{"formula": "amorphous In-Ga-Zn oxide (In:Ga:Zn = 1:3:2)", "case": "Zn atom (neighbours O at 1.91, 1.93 and 2.02 Å; H at 1.82 Å; nearest metal Zn at 3.00 Å; 1.82 Å from the defect) at interstitial H (charge -1; as H on metal; nearest metals Zn at 1.8 Å, In at 2.0 Å, Zn at 2.0 Å, Ga at 3.1 Å and Zn at 3.6 Å)", "xc": "LAK on r²SCAN geometries", "remark": "such values missed their lab check; a learned potential made the glass; usually not the lowest form at this charge; includes a lasting rearrangement of the glass", "⁶⁷Zn NQCC (C_Q) [MHz]": 22.0, "asymmetry parameter of the nuclear quadrupole interaction": 0.66}
{"formula": "amorphous InZnO_x (In/Zn = 1/2)", "case": "Zn atom (bonded to 4 O; 2.75 Å from the defect) at interstitial H (charge -1; as a hydroxyl; nearest metals Zn at 2.4 Å, Zn at 2.4 Å, In at 2.6 Å, In at 2.7 Å and Zn at 2.7 Å)", "xc": "HSE06 on r²SCAN geometries", "remark": "such values missed their lab check; a learned potential made the glass; it may ionize in a larger cell; metals trap two of the electrons, and in HSE06 such forms are almost never as stable as charge +1; includes a lasting rearrangement of the glass", "⁶⁷Zn NQCC (C_Q) [MHz]": -21.9}
{"formula": "amorphous GaZnO_x (Ga/Zn = 1/5)", "case": "Zn atom (bonded to 4 O; 3.91 Å from the defect) at an O vacancy with one H 2.6 Å away (charge -1; as H on metal; the missing O was bonded to 1 Ga and 2 Zn; the metals nearest to the vacant site are Zn at 1.4 Å, Zn at 1.5 Å, Zn at 1.8 Å, Ga at 2.5 Å and Zn at 2.9 Å)", "xc": "HSE06 on r²SCAN geometries", "remark": "such values missed their lab check; a learned potential made the glass; it may ionize in a larger cell; metals trap two of the electrons, and in HSE06 such forms are almost never as stable as charge +1", "⁶⁷Zn NQCC (C_Q) [MHz]": -15.2}
{"formula": "amorphous InGaZnO_x (In/Ga/Zn molar ratio 5/1/6)", "case": "Zn atom (bonded to 4 O; 3.02 Å from the defect) at an O vacancy holding one H (charge -1; as H on metal; the missing O was bonded to 4 In; nearest metals In at 1.5 Å, In at 2.1 Å, In at 2.2 Å, In at 2.5 Å and Zn at 3.7 Å)", "xc": "LAK on r²SCAN geometries", "remark": "such values missed their lab check; a learned potential made the glass; it may ionize in a larger cell; metals trap two of the electrons, and in HSE06 such forms are almost never as stable as charge +1", "⁶⁷Zn NQCC (C_Q) [MHz]": 19.9}
{"formula": "amorphous GaZnO_x (Ga/Zn = 1/2)", "case": "Zn atom (bonded to 4 O; 3.65 Å from the defect) at interstitial H (charge +1; as a hydroxyl; nearest metals Zn at 2.3 Å, Zn at 2.4 Å, Ga at 2.5 Å, Zn at 2.5 Å and Zn at 2.5 Å)", "xc": "r2SCAN meta-GGA", "remark": "such values missed their lab check; a learned potential made the glass", "⁶⁷Zn NQCC (C_Q) [MHz]": 19.7, "asymmetry parameter of the nuclear quadrupole interaction": 0.79}
{"formula": "amorphous GaZnO_x (Ga/Zn = 1/1)", "case": "Zn atom (bonded to 5 O; 2.65 Å from the defect) at interstitial H (charge +1; as a hydroxyl; nearest metals Zn at 2.3 Å, Ga at 2.6 Å, Ga at 2.6 Å, Zn at 2.6 Å and Zn at 2.7 Å)", "xc": "LAK on r²SCAN geometries", "remark": "such values missed their lab check; a learned potential made the glass", "⁶⁷Zn NQCC (C_Q) [MHz]": 13.5}
{"formula": "amorphous-phase InGaZnO4", "case": "Zn atom (bonded to 4 O; 2.58 Å from the defect) at an O vacancy with one H 2.3 Å away (charge -1; as H on metal; the missing O was bonded to 3 In and 1 Ga; the metals nearest to the vacant site are In at 1.9 Å, In at 1.9 Å, Ga at 2.1 Å, In at 2.6 Å and Ga at 3.6 Å)", "xc": "LAK on r²SCAN geometries", "remark": "such values missed their lab check; a learned potential made the glass; it may ionize in a larger cell; metals trap two of the electrons, and in HSE06 such forms are almost never as stable as charge +1", "⁶⁷Zn NQCC (C_Q) [MHz]": 31.1}
{"formula": "amorphous InZnO_x (In/Zn = 1/3)", "case": "Zn atom (bonded to 4 O; 3.10 Å from the defect) at an O vacancy (charge +2; the missing O was bonded to 1 In and 3 Zn; nearest metals Zn at 2.2 Å, Zn at 2.4 Å, Zn at 2.4 Å, In at 2.6 Å and Zn at 3.1 Å)", "xc": "LAK on r²SCAN geometries", "remark": "such values missed their lab check; a learned potential made the glass; the sign means little, as η is near 1", "⁶⁷Zn NQCC (C_Q) [MHz]": 20.7}